Computed values

[DD-PBE0] Cl_O in amorphous In-Ga-Zn-O (In:Ga:Zn = 10:1:1), on a threefold O site with In neighbors at 2.01, 2.12 and 2.14 Å in the pristine host, Fermi energy at the conduction band edge, with respect to ½Cl2 and ½O2 (remark: a learned potential made the glass; not checked against measurements; one site in one model): defect formation energy E^f[X^q] for q = +1 = 1.50 eV, defect formation energy E^f[X^q] for q = -1 = 2.51 eV
[DFT-HSE06] N on O's site in amorphous In-Ga-Zn oxide (In:Ga:Zn = 3:1:1), at an O site originally bonded to In at 2.12 Å, In at 2.24 Å, In at 2.34 Å, In at 2.37 Å, Fermi level at the conduction band minimum, against ½N2 and ½O2 (remark: a learned potential made the glass; not checked against measurements, and a related check on crystals missed; one site in one model; includes a lasting rearrangement of the glass): defect formation energy E^f[X^q] for q = +1 = 4.80 eV
[r²SCAN+rVV10//rev-vdW-DF2] Zr(CH3) adsorbed on Si-terminated ZrSi2(021) (axes c < a < b) (remark: the same calculation in rev-vdW-DF2 missed its lab check): formation energy referenced to solid Zr and gas-phase CH4 and H2 = -0.45 eV
[RPBE//rev-vdW-DF2] c-CH(SiCl)CHCHCHCH on CoSi2(110) with mixed Co/Si termination (remark: the same calculation in rev-vdW-DF2 missed its lab check): reaction energy of formation from gaseous HCl, SiH4, CH4 and H2 = 5.69 eV